First-principles data

With r²SCAN, we obtain for Mo5NbZr2 (C2/m) a bulk resistivity at room temperature of 11 μΩ·cm.